DFT (PBE) gives monoclinic Al3BP4 in #8 a lattice constant a of 13.86 Å, a lattice constant b of 3.703 Å and a lattice constant c of 6.487 Å. DFT (PBE) predicts that the point defect Bi_Sn in orthorhombic TiSnS4 in #74 (1 of 6 replaced) has a lattice constant a of 6.910 Å, a lattice constant b of 7.599 Å, a lattice constant c of 10.47 Å, a mean distance from the doped site to its 6 nearest neighbours of 2.780 Å and a change in volume per atom of 2.048 %. DFT (PBE) gives the point defect O_N (site 4 of 4) in monoclinic Sc2AlN3 in #12 (8.33% O-doped) a lattice constant a of 16.25 Å, a lattice constant b of 3.131 Å, a lattice constant c of 5.392 Å, a mean distance from the doped site to its 6 nearest neighbours of 2.315 Å and a change in volume per atom of 1.243 %. DFT (PBEsol) predicts that S substituting for As in BeGePAs in R3m (25% S) has a lattice constant a of 3.710 Å, a lattice constant c of 18.29 Å, a mean distance from the doped site to its 4 nearest neighbours of 2.223 Å and a change in volume per atom of -1.017 %. DFT (PBE) predicts that the point defect Pt_Ni (next to 5 Co, 2 Ge, 3 Ni and 3 Si) in monoclinic Co2Ni2SiGe in #6 (25% Pt-doped) has a lattice constant a of 5.238 Å, a lattice constant b of 3.784 Å, a lattice constant c of 7.182 Å, a mean distance from the doped site to its 13 nearest neighbours of 2.658 Å and a change in volume per atom of 4.652 %. r2SCAN meta-GGA gives the point defect C_N (site 3 of 4) in alpha-Ge3N4 (1 of 16 replaced) a lattice constant a of 8.270 Å, a lattice constant c of 5.969 Å, a mean distance from the doped site to its 3 nearest neighbours of 1.897 Å and a change in volume per atom of 1.055 %. DFT (PBE) predicts that GaIn5N6 in P3m1 has a lattice constant a of 3.524 Å and a lattice constant c of 17.17 Å. DFT (PBEsol) predicts that a (110) surface slab of TiO2 (roughly 10 angstroms thick) has a lattice constant a of 2.940 Å, a lattice constant b of 6.497 Å, a mean distance to the nearest neighbour of 1.882 Å and a height between the outermost atoms of 8.911 Å. rev-vdW-DF2 predicts that the point defect Se_Te (site 2 of 4) in monoclinic SnGe4STe4 in #8 (1 of 12 replaced) has a lattice constant a of 7.229 Å, a lattice constant b of 4.174 Å, a lattice constant c of 17.93 Å, a mean distance from the doped site to its 6 nearest neighbours of 2.936 Å and a change in volume per atom of -0.979 %. r2SCAN meta-GGA predicts that the point defect Mg_Sn in trigonal Si3Ge2Sn in #156 (1 of 4 replaced) has a lattice constant a of 3.986 Å, a lattice constant c of 10.05 Å, a mean distance from the doped site to its 4 nearest neighbours of 2.575 Å and a change in volume per atom of -0.686 %. DFT (PBEsol) gives rhombohedral AgTaO3 in #167 a lattice constant a of 5.478 Å and a lattice constant c of 13.82 Å. DFT (PBE) predicts that the point defect Br_Te (site 6 of 6) in trigonal As2SbTe3 in #156 (1 of 18 replaced) has a lattice constant a of 4.183 Å, a lattice constant c of 23.41 Å, a mean distance from the doped site to its 6 nearest neighbours of 3.194 Å and a change in volume per atom of 0.911 %. DFT (PBE) predicts that Cd substituting for Al in zinc-blende AlAs in F-43m (1 in 27) has a lattice constant a of 5.747 Å, a mean distance from the doped site to its 4 nearest neighbours of 2.623 Å and a change in volume per atom of 0.766 %. DFT (PBEsol) predicts that Mn substituting for Mo in γ-MoC in P-6m2 (12.5% Mn) has a lattice constant a of 2.869 Å, a lattice constant c of 2.779 Å, a mean distance from the doped site to its 6 nearest neighbours of 2.119 Å and a change in volume per atom of -2.689 %. r2SCAN meta-GGA gives monoclinic ordered PtGe0.375Si0.625 in #8 a lattice constant a of 11.36 Å, a lattice constant b of 7.301 Å, a lattice constant c of 8.273 Å and a β of the conventional cell of 133.3 °. r2SCAN meta-GGA predicts that the point defect N_O (site 2 of 5) in monoclinic TaVO5 in #11 (5% N-doped) has a lattice constant a of 3.903 Å, a lattice constant b of 3.746 Å, a lattice constant c of 12.43 Å, a mean distance from the doped site to its 2 nearest neighbours of 2.004 Å and a change in volume per atom of 0.583 %.